First-principles data

## Y₃Pd₄ in R3̄, No. 148
r2SCAN results
volume: 21 Å³ per atom

## Li₄TeO₅ in P1̄, No. 2
HSE06 results
computed band gap: 4.9 eV

## zinc-blende AlAs(1 1 0) surface
r²SCAN+rVV10 results
valence band maximum below the vacuum level: 5.6 eV
measured: AlAs (F-43m): ionisation energy = 6 eV

## MoGa₂₆As₂₇ in F4̄3m, No. 216
r2SCAN results
modulus of rigidity: 45 GPa
elastic modulus: 112 GPa

## Ca₃Ga₃Al₂ in Cmcm, No. 63
r2SCAN results
modulus of rigidity: 38 GPa
elastic modulus: 92 GPa

## Sr₂As₂O₇ in P1̄, No. 2
derived from HSE06, and from the study of self-trapping (r²SCAN, with the carrier's self-interaction removed) results
computed band-gap energy reduced by the depth of the small hole polaron level: 3.13 eV

## Nd₂O₂(O₂) in C2/m, No. 12
a learned potential, harmonic, on a structure that the potential relaxed and DFT didn't results
frequency of the softest zone-centre optic mode with a machine-learning interatomic potential (negative when imaginary): 108 1/cm
highest Γ-point phonon frequency without LO-TO splitting (machine-learning potential): 849 1/cm
lowest cell-doubling zone-boundary phonon frequency (MLIP, imaginary modes shown as negative): 59 1/cm
largest imaginary phonon frequency from a machine-learning potential (given as negative, 0 if none): 0 1/cm
phonon ω_max (MLIP): 852 1/cm
mean phonon frequency ⟨ω⟩ (MLIP): 308 1/cm

## beta-Na₂NpO₄
r²SCAN+U results
remark: the crystal is unstable
O₂ release energy: 2.91 eV per molecule

## Pd₁₅PtBi₄ in P4/mmm, No. 123
r2SCAN results
density: 13.00 g/cm³
energy above the lowest-energy combination of other phases: 15 meV per atom
E_coh: 4.01 eV per atom
electronic DOS g(EF): 0.37 per eV per atom

## AlTi3N4 in Pm-3m
r²SCAN, from the elastic constants results
polycrystalline longitudinal sound velocity: 10.45 km s⁻¹
S-wave velocity VS of the polycrystalline aggregate: 6.28 km s⁻¹
ΘD (elastic): 985 K

## As₂Se₆S(4 0 1) surface in C2/m, No. 12
r²SCAN+D4 results
surface energy σ: 0.1 J/m^2

## RbHf2Sb3O12 in R-3c
r2SCAN results
high-frequency dielectric constant ε∞ (r2SCAN): 3.11